Calculated properties

We ran r2SCAN + SOC on Ge2As2Te5 (P-3m1) (remark: The undoped crystal's own electrons and holes change the coefficient by 10 μV/K or more up to 10¹⁸ per cm³ at 300 K, up to 10¹⁹ at 600 K and up to 10²⁰ at 900 K, and the second set's often at heavier doping and lower temperature too. Those values hang on the gap, and on giving electrons and holes the same relaxation time. r2SCAN usually makes a gap too narrow. HSE06 gives these bands a gap of 0.37 eV) and found that its σ/τ at zero doping and T = 300 K is 0.098 ×10¹⁸ per Ω m s, its σ/τ at zero doping and T = 600 K is 2.1 ×10¹⁸ per Ω m s and its σ/τ at zero doping and T = 900 K is 7.5 ×10¹⁸ per Ω m s. When LaNiSi (lanthanum nickel silicide) (No. 109) is calculated with DFT-r2SCAN, the plasma frequency is 2.7 eV, the square root of the mean-square Fermi velocity is 0.26 ×10⁶ m/s, the ω_log is 15 meV, the Allen–Dynes root-mean-square phonon frequency ω_2 is 19 meV, the Eliashberg function moment 2∫ω α²F(ω) dω is 290 meV² and the phonon energy at which the cumulative electron-phonon coupling λ(ω) reaches half its total is 15 meV. When BaAl4Sb2O12 (No. 87) is calculated with DFT-r2SCAN, the specific heat c at T = 300 K is 0.484 kJ/(kg K). When holes in Ba4BiPO (I4mm) is calculated with r2SCAN + SOC (remark: The undoped crystal's own electrons and holes change the coefficient by 10 μV/K or more up to 10¹⁸ per cm³ at 600 K and up to 10¹⁹ at 900 K, and the second set's often at heavier doping and lower temperature too. Those values hang on the gap, and on giving electrons and holes the same relaxation time. r2SCAN usually makes a gap too narrow. HSE06 gives these bands a gap of 0.69 eV), the Seebeck coefficient α for a doping density of 1e+18/cm³ at 900 K is 73 uV/K, the Seebeck coefficient α for a doping density of 1e+19/cm³ at 900 K is 315 uV/K, the Seebeck coefficient α for a doping density of 1e+20/cm³ at 900 K is 168 uV/K and the Seebeck coefficient α for a doping density of 1e+21/cm³ at 900 K is 68 uV/K. We ran r2SCAN+rVV10 on BaLa2MnSe5 (barium lanthanum manganese selenide) (No. 140) (at 300 K) and found that its Λ_median of heat-carrying phonons is 13 nm, its median v_g of heat-carrying phonons is 1.9 km/s and its median phonon scattering time for heat-carrying modes is 6.4 ps. We ran r2SCAN+U and HSE06 on spinel CdCr2O4 (No. 227) and found that its strongest IR peak position is 456 cm⁻¹, its maximum IR mode intensity is 3169 km/mol, its sum of IR intensities is 4717 km/mol and its ω_LO,max is 689 cm⁻¹. We ran PBEsol + SOC on CaSn3 intermetallic (No. 221) and found that its phonon energy ħω below which 50% of the resistivity ρ(77 K) arises is 9.4 meV. We ran DFT-r2SCAN on K2PtS2 (potassium platinum sulfide) (No. 71) (at 600 K) and found that its a-axis lattice thermal conductivity of a single 100 nm grain is 3.2 W/m·K, its intragrain lattice thermal conductivity along b for a grain size of 100 nm is 0.69 W/m·K and its lattice thermal conductivity along the c axis within a single 100 nm grain is 0.72 W/m·K.